| formula | space group | system | experiment | functional | result |
|---|---|---|---|---|---|
| Ga2TiTa5C2 | Amm2 | - | - | DFT (PBEsol) | enthalpy of formation -0.6 eV/atom |
| chalcopyrite CdGeP2 | I-42d | +1.6% biaxial strain in the (110) plane | unstrained CdGeP2 (chalcopyrite, I-42d): refractive index = 3.15 (at 10600 nm) | DD-r2SCANH | photon energy at which the absorption coefficient reaches 10 μm⁻¹ 2.345 eV; reflectance R at λ = 589 nm 35.05 %; n at 589 nm 3.888; k at 589 nm 0.230; n at 193 nm 1.808; k at 193 nm 2.584 |